First-principles data

Task: estimate the optB88-vdW result for VRhZn in P4/nmm (-2% (001) biaxial strain).
Answer: atomic volume 13.6 Å3/atom

Q: What does TM give for NiAgIn in F-43m?
A: The atomic volume is 17.9 Å3/atom.

Task: estimate the DFT (PBEsol) result for Ti4CuAg in P4/mmm.
Answer: atomic volume 15.7 Å3/atom

Q: What does optPBE-vdW give for ZnMnO$_3$ in R-3?
A: The atomic volume is 10.1 Å3/atom.

Q: What does GFN1-xTB (tight binding) give for B$_3$N$_2$P in I-4m2 (+1.5% (110) biaxial strain)?
A: The atomic volume is 8.0 Å3/atom.

Q: What does PET-OMat-S+D3(BJ) (machine-learned potential) give for In$_2$Al$_2$PAs$_3$ in R3m?
A: The atomic volume is 24.8 Å3/atom.

Task: estimate the PET-OMAD-S (machine-learned potential) result for In2AlGaSe4 in P1.
Answer: atomic volume 25.6 Å3/atom

Q: What does DFT (LDA) give for Ba2IrNiO6 in Fm-3m (remark: doubtful)?
A: The atomic volume is 12.2 Å3/atom.